zircon-type O₄SiZr, missing O atom, total magnetization (μB): 0 for q = 0, 1 for q = -1 | HISS (remark: such values missed their lab check) | 0 K emission peak width (FWHM) for capture of a VBM hole by the -1 charge state 0.55 eV
diamond cubic Si in Fd-3m, Au on Si's site next to interstitial C, net spin 0 μB at charge -1 and 1 μB at charge -2 | DD-r2SCAN (remark: the same atoms are lower as another defect; the spin is unsure; may be a broken-symmetry spin state; such values missed their lab check) | 0 K emission peak width (FWHM) for capture of a VBM hole by the -2 charge state 0.11 eV